orthorhombic Dy3FeO6 in Cmc21 was studied in r2SCAN+U, where its formation energy equals -3.4 eV/atom. Mn2Ru(CN)6 in P-31m was studied in DFT (r2SCAN), where its hole effective mass in the ab plane equals 3.6 m0 and its m_h* along c equals 1.2 m0. Within DFT (r2SCAN), trigonal Cu4PdPt7 in P-3m1 is found to have an intraband plasma frequency of 6.89 eV, a square root of the mean-square Fermi velocity of 5.24 ×10⁵ m/s, a bulk resistivity × electron mean free path of 6.66 ×10⁻¹⁶ Ω m², a smallest intraband plasma frequency of 4.71 eV, a maximum Drude plasma frequency of 7.75 eV and a resistivity scaling figure of merit ρλ for the best axis of 5.32 ×10⁻¹⁶ Ω m². Within DFT (r2SCAN), orthorhombic IrO4Ru in Cmmm is found to have a largest sphere-integrated spin magnetic moment of 0.51 μ_B.